{"compound": "Ti₅Ta intermetallic", "space_group": "Amm2, #38", "method": "PET-OMat-S (machine-learned potential)", "remark": "without LO-TO splitting", "highest phonon wavenumber at q = 0 (without LO–TO splitting) [1/cm]": 223}
{"compound": "BInSb₂", "space_group": "R3m, #160", "method": "PET-OMat-S (machine-learned potential)", "remark": "without LO-TO splitting", "highest phonon wavenumber at q = 0 (without LO–TO splitting) [1/cm]": 491}
{"compound": "V₆WFe intermetallic", "space_group": "Amm2, #38", "method": "GGA-PBEsol", "remark": "without LO-TO splitting", "highest phonon wavenumber at q = 0 (without LO–TO splitting) [1/cm]": 320}
{"compound": "AsBr₄Rb", "space_group": "C2, #5", "method": "GGA-PBEsol", "remark": "without LO-TO splitting", "highest phonon wavenumber at q = 0 (without LO–TO splitting) [1/cm]": 253}
{"compound": "TiMo₁₅ intermetallic", "space_group": "Pm-3m, #221", "method": "GGA-PBEsol", "remark": "without LO-TO splitting", "highest phonon wavenumber at q = 0 (without LO–TO splitting) [1/cm]": 294}
{"compound": "copper tin arsenide (Cu₂SnAs₂)", "space_group": "I-42d, #122", "method": "PET-OMAD-S (machine-learned potential)", "remark": "without LO-TO splitting", "highest phonon wavenumber at q = 0 (without LO–TO splitting) [1/cm]": 241}
{"compound": "AgAu₂Pb intermetallic", "space_group": "Cmc2₁, #36", "method": "GGA-PBEsol", "remark": "without LO-TO splitting", "highest phonon wavenumber at q = 0 (without LO–TO splitting) [1/cm]": 149}
{"compound": "rhenium iron rhodium germanide (ReFeRhGe)", "space_group": "F-43m, #216", "method": "HSE", "remark": "doubtful; without LO-TO splitting", "highest phonon wavenumber at q = 0 (without LO–TO splitting) [1/cm]": 200}
{"compound": "zinc tin selenide (ZnSnSe₃)", "space_group": "R-3, #148", "method": "GGA-PBEsol", "remark": "without LO-TO splitting", "highest phonon wavenumber at q = 0 (without LO–TO splitting) [1/cm]": 242}
{"compound": "Ba4Ta2O9", "space_group": "P63/m", "method": "r²SCAN", "remark": "without LO-TO splitting", "highest phonon wavenumber at q = 0 (without LO–TO splitting) [1/cm]": 804}
{"compound": "C₃₈H₄₀Cl₆N₆O₂S₂", "space_group": "P-1, #2", "method": "rVV10", "remark": "without LO-TO splitting", "highest phonon wavenumber at q = 0 (without LO–TO splitting) [1/cm]": 3113}
{"compound": "MgMn₂Pt₉ intermetallic", "space_group": "P4/mmm, #123", "method": "GGA-PBEsol", "remark": "without LO-TO splitting", "highest phonon wavenumber at q = 0 (without LO–TO splitting) [1/cm]": 292}